DFT results

Q: What does r2SCAN+SOC give for Hg4SSe2Te [R3m]?
A: The ΔHf is -0.24 eV atom⁻¹.

Q: What does PET-MAD-S 1.6 (machine-learned potential) give for Hf4C2AsSe [P-6m2]?
A: The elastic stiffness constant C44 is 141.5 GPa, the VRH Poisson's ratio is 0.197, the longitudinal sound velocity vl (polycrystalline) is 5.219 km/s, the isotropic aggregate VS is 3.205 km/s and the Debye temperature (elastic) is 420.1 K.